First-principles data

At the r2SCAN+SOC level, a Cd_Ge center in A15 Cr3Ge (1 in 8) shows a substitution energy of 3.0 eV.

According to r2SCAN+rVV10+SOC, Al substituting for Ge in Ni2ZrGe2 [I4/mmm] (1 in 10) (remark: doubtful: it includes the strain energy of another functional's geometry) has a substitution energy of 0.2 eV.